Calculated properties

* C dangling bond (backed by three Si) near the interface of nitrided SiO2 on 4H-SiC(11-20), interface 1, depth 0.8 Å on the 4H-SiC side: TASK (remark: one site in one model; the same calculation in HSE06 failed its lab check) defect level (0/-1) above EV of 4H-SiC 1.20 eV